Simulation summary

Crystal; Space group; System; Method; Remark; Result
TiPtNiZn; I-4m2, tetragonal; (100) surface plane, 7.6 Å thick; WC; doubtful: it includes the strain energy of another functional's geometry; surface energy 2.4 J/m²
SrPtAuSn₂; P4/nmm, tetragonal; (100) surface plane, 9.4 Å thick; DFT (PBEsol); doubtful; density of states within about 0.2 eV of the Fermi level 0.516 states/eV per atom